DFT results

At the GGA-PBEsol level, Ag2O3 in No. 43 ((100) in-plane biaxial strain of -2%) shows a calculated band gap of 0.42 eV. At the LDA level, ZnPt2Co in No. 99 shows a volume of 13.1 Å³/atom.